First-principles data

Q: What does DD-r2SCAN give for the (Ti(Si)–Be(Si)) defect complex in 4H-carborundum [P63mc, hexagonal] (hk configuration on Si sites, total magnetic moment 2 μ_B for q = 0 and 1 μ_B for q = -1) (remark: the spin is unsure)?
A: The (1−/0) thermodynamic transition level above the valence band edge is 0.55 eV and the (1−/0) thermodynamic transition level below the conduction band edge is 2.95 eV.